Calculated properties

ordered Mg$_{2}$Si$_{0.5}$Ge$_{0.5}$ (P4/mmm, No. 123), neutral vacancy on the germanium sublattice, 24-atom host supercell / DFT-LDA (remark: doubtful) / total spin magnetic moment of the cell 0.000 Bohr magnetons